Calculated properties

Ni2 Pt1(100) surface (I4/mmm, tetragonal), 6.6 Å thick film by DFT-LDA (remark: doubtful: the cell's symmetry or starting geometry may have kept it from a lower structure) => net magnetic moment μ 0.57 μ_B/atom